compound & space group & system & method & remark & result \\
\hline
ScInYN$_3$ & P-3m1 & +1.5% biaxial strain in the (0001) plane, other dimensions held & MACE-MPA-0+D3(BJ) (machine-learned potential) & - & E$_{strain}$ 7.785 meV atom⁻¹; average in-plane normal stress (+ tensile, − compressive) 6.268 GPa \\
magnetite (iron(II,III) oxide) & - & +1% uniaxial strain along [001] & SevenNet-l3i5 (machine-learned potential) & - & E$_{strain}$ 0.368 meV atom⁻¹; uniaxial normal stress (compression negative) 1.028 GPa \\
In$_4$Al$_2$N$_5$P & Cm & +3.6% biaxial strain in the (001) plane, other dimensions held & PET-OMAD-S (machine-learned potential) & - & E$_{strain}$ 33.45 meV atom⁻¹; average in-plane normal stress (+ tensile, − compressive) 9.193 GPa \\
HfZrO$_4$ (HZO) & Pc & +3% biaxial strain in the (001) plane & PET-OMat-S+D3(BJ) (machine-learned potential) & - & E$_{strain}$ 24.98 meV atom⁻¹; average in-plane normal stress (+ tensile, − compressive) 11.17 GPa \\
ScAlN$_2$ & R3m & +1.5% biaxial strain in the (10-10) plane, other dimensions held & PBEsol & - & E$_{strain}$ 6.458 meV atom⁻¹; average in-plane normal stress (+ tensile, − compressive) 5.675 GPa \\
MnCoNi$_2$ & Pmmm & +1.5% biaxial strain in the (010) plane, other dimensions held & PBEsol & doubtful & E$_{strain}$ 5.901 meV atom⁻¹ \\
TiMoCo4 & P-6m2 & +1.2% shear strain between [0001] and [1-100] & EAM (force field) & - & E$_{strain}$ 0.273 meV atom⁻¹; τ$_{shear}$ 0.541 GPa \\
Zn$_6$S$_3$SeTe$_2$ & P3m1 & +0.8% biaxial strain in the (0001) plane & Stillinger-Weber (force field) & - & E$_{strain}$ 1.814 meV atom⁻¹; average in-plane normal stress (+ tensile, − compressive) 1.532 GPa \\
In$_3$ScO$_6$ & R3 & -3% biaxial strain in the (0001) plane, other dimensions held & PBE & doubtful & E$_{strain}$ 32.44 meV atom⁻¹ \\
ZrTiO4 & I-4m2 & -1.2% uniaxial strain along [110] & rigid-ion Morse (force field) & - & E$_{strain}$ 1.135 meV atom⁻¹; uniaxial normal stress (compression negative) -2.331 GPa \\
GeS$_2$ (germanium disulfide) & - & ultrathin sheet, -1.5% uniaxial strain in its plane, at right angles to a shortest lattice vector & vdW-DF-cx & - & E$_{strain}$ 2.408 meV atom⁻¹; uniaxial stress (tension positive) -1.268 N/m \\
Sb4Se2STe3 & Cm & +4.5% biaxial strain in the (010) plane & PET-MAD-S 1.6 (machine-learned potential) & doubtful: it relaxed to a cell whose proportions differ from the given one's by over 8% & E$_{strain}$ 10.19 meV atom⁻¹; average in-plane normal stress (+ tensile, − compressive) 1.026 GPa \\